Simulation summary

When Ca0.5Pb0.5SnO3/La0.5Bi0.5InO3 on La0.5Bi0.5InO3(001) is calculated with a dielectric-dependent hybrid + spin-orbit coupling (remark: this method failed a lab check: barrier for electrons), the conduction band step from the first layer to the second layer is 0.884 eV.